Calculated properties

- 21R-silicon carbide, +0.8% biaxial strain in the (0001) plane: GFN1-xTB (tight binding) m_e* 0.57 m_e [measured: unstrained SiC (phase not stated): electron mass 0.6 m_e]
- Na3AgS2 [Ibam]: DFT-r2SCAN m_e* 0.41 m_e